Simulation summary

crystal & symmetry & case & method & result \\
\hline
NaRb$_{2}$TlF$_{6}$ & R$\bar{3}$, no. 148 & (0001)-plane biaxial strain: -1.5% & DFT-r2SCAN & wavenumber of the lowest-lying optical phonon at the Brillouin zone centre (negative if imaginary) -35.72 cm⁻¹; mean clamped-ion dielectric constant 2.204; long-wavelength refractive index n$_{∞}$ averaged over polarisation directions 1.485; linear birefringence (e-ray index minus o-ray index) 0.002 \\
Al$_{3}$PAsSb & C222, no. 21 & uniaxial strain ∥ [010]: -2% & DFT-r2SCAN & wavenumber of the lowest-lying optical phonon at the Brillouin zone centre (negative if imaginary) 80.85 cm⁻¹; lattice thermal conductivity at 300 K, averaged over x, y and z 30.68 W/(m·K); average lattice thermal conductivity of the isotopically pure crystal at 300 K 31.19 W/(m·K) \\
W2Nb2GeSi7 & P4mm & - & DFT-PBEsol & wavenumber of the lowest-lying optical phonon at the Brillouin zone centre (negative if imaginary) 87.46 cm⁻¹; basal-plane ρ$_{e}$-ph at 300 K 12.49 μΩ·cm; phonon-limited electrical resistivity ρ$_{c}$ at 300 K 46.52 μΩ·cm; electron-phonon coupling constant λ 0.191; electron mean free path at 300 K 13.12 nm \\
Ru$_{3}$Si$_{2}$ & P$\bar{3}$m1, no. 164 & - & PET-OMAD-S (machine-learned potential) & wavenumber of the lowest-lying optical phonon at the Brillouin zone centre (negative if imaginary) 116.5 cm⁻¹ \\